First-principles data

Calculations on the amorphous HfO2–Be3Ti interface with r2SCAN with HSE06 band edges (remark: a learned potential made the glass; doubtful) yield a hole barrier height of 4.21 eV. With r2SCAN+rVV10, we obtain for a tetragonal Ba2ZrO4(001)/cubic NaBr(100) stack a W_sep of 0.689 J m⁻², a minimum atom–atom distance between film and substrate of 2.49 Å and an interface dipole barrier of -2.03 eV. With r2SCAN+rVV10, we obtain for In(101) on top of KCl(001) a separation between the metal and substrate slabs of 3.52 Å. Calculations on the orthorhombic Al4CO4(010)/monoclinic Ga2O3(100) heterojunction with r2SCAN+rVV10 with HSE06 band edges yield an E_v(Al4CO4) - E_v(Ga2O3) of -0.0543 eV and an E_c(Al4CO4) - E_c(Ga2O3) of 0.987 eV. With r2SCAN+rVV10, we obtain for a fcc Ag(111)/tetragonal Ba2ZnN2(110) stack, lattice match 4 a minimum atom–atom distance between film and substrate of 2.54 Å and an interface dipole barrier of 2.16 eV. Calculations on a CrB-type NiB(010)/trigonal Te(10-10) stack with r2SCAN+rVV10 (remark: this method failed a lab check: work of separation) yield a W_sep of 1.03 J m⁻². Calculations on Fm-3m ZrN(100) on I-42d CuInTe2(001) with r2SCAN+rVV10 (remark: this method failed a lab check: work of separation) yield a W_sep of 1.36 J m⁻². With r2SCAN+rVV10, we obtain for an A15 Nb3Te(100)/chalcopyrite MgGeP2(001) stack (remark: this method failed a lab check: work of separation) a W_sep of 3.04 J m⁻².